DFT results

1. monoclinic MnNb2Se6 [C2/m, No. 12]: rVV10 (remark: not the ground state) net spin moment 0.32 μB per atom